Simulation summary

Ca2La2Ru (space group P4/mmm)
functional: PBEsol+DMFT
largest persistent d-electron local moment in the paramagnet: 0.060 μ_B
max. instantaneous d moment: 1.404 μ_B
mass enhancement m*/m: 1.020

Cu₃AlS₄ (space group I4̄2m)
functional: PBEsol+DMFT
largest persistent d-electron local moment in the paramagnet: 0.036 μ_B
max. instantaneous d moment: 0.486 μ_B
mass enhancement m*/m: 1.033

GeCu₂O₄ (space group C2/c)
functional: PBEsol+DMFT
largest persistent d-electron local moment in the paramagnet: 0.856 μ_B
max. instantaneous d moment: 0.939 μ_B

ScRhNiIn (space group Imm2)
functional: PBEsol+DMFT
largest persistent d-electron local moment in the paramagnet: 0.121 μ_B
max. instantaneous d moment: 1.155 μ_B
mass enhancement m*/m: 1.230

FeCoSi₂ (space group C2/m)
functional: PBEsol+DMFT
largest persistent d-electron local moment in the paramagnet: 0.425 μ_B
max. instantaneous d moment: 1.615 μ_B
mass enhancement m*/m: 1.604

IrRh (space group I4₁/amd)
functional: PBEsol+DMFT
largest persistent d-electron local moment in the paramagnet: 0.103 μ_B
max. instantaneous d moment: 1.291 μ_B
mass enhancement m*/m: 1.106

β-MoGe2 (space group I4/mmm)
functional: PBEsol+DMFT
largest persistent d-electron local moment in the paramagnet: 0.000 μ_B
max. instantaneous d moment: 1.711 μ_B
mass enhancement m*/m: 1.067

TiIn (space group Pmma)
functional: PBEsol+DMFT
largest persistent d-electron local moment in the paramagnet: 0.469 μ_B
max. instantaneous d moment: 1.721 μ_B
mass enhancement m*/m: 1.457

AuPd₂ (space group I4/mmm)
functional: PBEsol+DMFT
largest persistent d-electron local moment in the paramagnet: 0.092 μ_B
max. instantaneous d moment: 0.682 μ_B
mass enhancement m*/m: 1.170

Sc₃Pd₂Au (space group P4/mmm)
functional: PBEsol+DMFT
largest persistent d-electron local moment in the paramagnet: 0.000 μ_B
max. instantaneous d moment: 0.734 μ_B
mass enhancement m*/m: 1.004

ScRhAu₂ (space group P4/mmm), -3% [110] uniaxial strain
functional: PBEsol+DMFT
largest persistent d-electron local moment in the paramagnet: 0.020 μ_B
max. instantaneous d moment: 1.144 μ_B
mass enhancement m*/m: 1.016

CoC₂N₂S₂ (space group C2/m), at 0.5 GPa
functional: PBEsol+DMFT
largest persistent d-electron local moment in the paramagnet: 2.772 μ_B
max. instantaneous d moment: 2.829 μ_B